{"compound": "(110)-oriented zincblende BP surface", "space_group": "#216", "method": "G₀W₀@r2SCAN, with the vacuum from r2SCAN", "EA (G0W0) [eV]": 4.29, "G₀W₀ ionization energy (IE) of the lowest-energy facet [eV]": 6.44}